Task: estimate the HISS result for CuBiS2 (Fdd2).
Answer: calculated smallest valence-to-conduction band gap at the same k-point 1.305 eV
As measured, CuBiS2 (Pnma) has a band gap of 1.65 eV (approximate value).

Q: What does LDA give for ZrGeO4 (P21/c)?
A: The calculated smallest valence-to-conduction band gap at the same k-point is 2.316 eV.

Q: What does HSE06 give for the (100) surface of In2GaAsSb2 (I-4m2) (6.6 Å film)?
A: The calculated smallest valence-to-conduction band gap at the same k-point is 1.014 eV.

Task: estimate the HSE03 result for tetragonal BeOsSi (#107).
Answer: calculated smallest valence-to-conduction band gap at the same k-point 2.171 eV and mh* (harmonic average over directions) 0.295 m0

Q: What does LDA give for Na2CN2 (C2/m)?
A: The calculated smallest valence-to-conduction band gap at the same k-point is 2.942 eV.

Task: estimate the HSEsol+SOC result for the orthorhombic ordered Ga0.5Al0.5Sb (100) surface (#31) (4.3 Å film).
Answer: calculated smallest valence-to-conduction band gap at the same k-point 1.947 eV

Q: What does r²SCAN+SOC give for the tetragonal Cl2Cs2F2Pb (100) surface (#139) (4.9 Å film)?
A: The calculated smallest valence-to-conduction band gap at the same k-point is 4.254 eV.

Q: What does r²SCAN give for cubic AlCoCuTa (#216) (remark: doubtful: the gap is so narrow that the bands may be crossed or inverted)?
A: The calculated smallest valence-to-conduction band gap at the same k-point is 0.791 eV.

Q: What does HISS give for orthorhombic Bi3InTe6 (#36)?
A: The calculated smallest valence-to-conduction band gap at the same k-point is 0.781 eV.

Q: What does HSE06 give for the alpha-Li2O (110) surface (8.1 Å film)?
A: The calculated smallest valence-to-conduction band gap at the same k-point is 4.720 eV.

Task: estimate the HSE12s result for the cubic CaF6Sn (001) surface (#225) (4.2 Å film).
Answer: calculated smallest valence-to-conduction band gap at the same k-point 8.303 eV

Task: estimate the HSE06 result for the monoclinic HKO (010) surface (#14) (3.9 Å film).
Answer: calculated smallest valence-to-conduction band gap at the same k-point 4.315 eV

Task: estimate the PBEsol result for the tetragonal ordered Cs0.5Rb0.5BrF (100) surface (#107) (6.2 Å film).
Answer: calculated smallest valence-to-conduction band gap at the same k-point 0.839 eV

Q: What does HISS give for a freestanding sheet of triclinic F2NbS2 (#2) (1 layer)?
A: The calculated smallest valence-to-conduction band gap at the same k-point is 3.393 eV.

Task: estimate the HISS result for the monoclinic AgGaSTe (010) surface (#9) (4.2 Å film).
Answer: calculated smallest valence-to-conduction band gap at the same k-point 3.417 eV

Q: What does HSE06 give for the orthorhombic K2Li2SnTe4 (110) surface (#42) (13.0 Å film)?
A: The calculated smallest valence-to-conduction band gap at the same k-point is 2.033 eV.

Task: estimate the HSE06 result for tetragonal NNb (#109).
Answer: calculated smallest valence-to-conduction band gap at the same k-point 1.195 eV

Q: What does LDA give for the monoclinic ordered SnS0.2Se0.8 (110) surface (#12) (7.9 Å film)?
A: The calculated smallest valence-to-conduction band gap at the same k-point is 0.632 eV.

Task: estimate the r²SCAN result for the orthorhombic GeO2 (100) surface (#62) (9.7 Å film).
Answer: calculated smallest valence-to-conduction band gap at the same k-point 3.256 eV
Measurements on bulk GeO2 (rutile, P42/mnm) find an optical gap of 5.35 eV (direct-allowed transition).

Task: estimate the HSE06+D3(BJ) result for a sheet of PtPd3Se8 (C2/m) (1 layer).
Answer: calculated smallest valence-to-conduction band gap at the same k-point 1.623 eV

Task: estimate the r²SCAN result for the monoclinic CSi6Sn (010) surface (#8) (5.5 Å film).
Answer: calculated smallest valence-to-conduction band gap at the same k-point 0.283 eV

Task: estimate the optB88-vdW result for the tetragonal AuRbS2 (101) surface (#127) (14.5 Å film).
Answer: calculated smallest valence-to-conduction band gap at the same k-point 1.171 eV

Q: What does vdW-DF3-opt2 give for monoclinic CaP4 (#14)?
A: The calculated smallest valence-to-conduction band gap at the same k-point is 0.889 eV.

Q: What does vdW-DF3-opt1 give for a freestanding sheet of orthorhombic GeSSe3Zr (#36) (2 layers)?
A: The calculated smallest valence-to-conduction band gap at the same k-point is 0.927 eV.

Task: estimate the r²SCAN+D3(BJ)-ATM result for a freestanding sheet of rhombohedral HfS3Se3Sn2 (#146) (3 layers).
Answer: calculated smallest valence-to-conduction band gap at the same k-point 0.938 eV

Q: What does r²SCAN give for the orthorhombic BiLi9Sb2 (001) surface (#71) (13.9 Å film)?
A: The calculated smallest valence-to-conduction band gap at the same k-point is 1.198 eV.

Q: What does mBEEF give for the B8 BaO (10-10) surface (9.7 Å film)?
A: The calculated smallest valence-to-conduction band gap at the same k-point is 1.089 eV.
When bulk BaO (NaCl type, Fm-3m) is measured, the smallest direct gap is 3.98 eV (single crystal, 2 K, direct gap at X point).

Q: What does HSE06 give for the orthorhombic ordered Mg0.5Hg0.5Se (100) surface (#33) (14.8 Å film)?
A: The calculated smallest valence-to-conduction band gap at the same k-point is 2.032 eV.

Task: estimate the HISS result for CCaO3-IIIb (#2).
Answer: calculated smallest valence-to-conduction band gap at the same k-point 8.066 eV

Task: estimate the GW (G0W0 from r²SCAN) result for the tetragonal KLi2SbSe4 (100) surface (#121) (10.5 Å film).
Answer: calculated smallest valence-to-conduction band gap at the same k-point 3.879 eV

Task: estimate the HSE06 result for the tetragonal AuI4K5 (001) surface (#139) (17.3 Å film).
Answer: calculated smallest valence-to-conduction band gap at the same k-point 3.611 eV

Q: What does HSEsol give for the rhombohedral AlCOY (11-20) surface (#166) (3.4 Å film)?
A: The calculated smallest valence-to-conduction band gap at the same k-point is 2.036 eV.